Simulation summary

We ran r²SCAN on CCu<sub>2</sub>S<sub>2</sub>Ta<sub>2</sub> [#164] and found that its crystal density is 9.44 g/cm3, its signed distance to the hull of all other phases (positive above) is 245 meV atom⁻¹, its cohesive energy (E<sub>coh</sub>) is 5.84 eV atom⁻¹ and its Fermi-level density of states is 0.27 per eV per atom. We ran r²SCAN on C<sub>64</sub>Co<sub>15</sub>Li<sub>15</sub>Ni<sub>2</sub>O<sub>64</sub> [#160] and found that its volume is 17 Å³ per atom.